{"compound": "a free-standing (101) film of 5 cation layers cut from tetragonal (P42/nmc) HfO2", "system": "indexed on a 3.6 × 3.6 × 5.2 Å cell, with 4 HF taken up on each face per 45 Å² cell", "method": "one-shot HSE06 on r²SCAN+rVV10 orbitals and geometries", "remark": "not checked against measurements; it may have no barrier to the lower form; sensitive to the arrangement of H; only metastable", "change in ionisation energy from the bare film (from the bulk band edge, mean of both faces) [eV]": -1.04}
{"compound": "free-standing ZrO2 slab (parent phase: monoclinic P21/c, orientation: (111), cation layers: 5)", "system": "4 H2O(ads) per side per cell, cell area 49 Å²", "method": "one-shot HSE06 on r²SCAN+rVV10 orbitals and geometries", "remark": "not checked against measurements; sensitive to the arrangement of H", "change in ionisation energy from the bare film (from the bulk band edge, mean of both faces) [eV]": -0.80}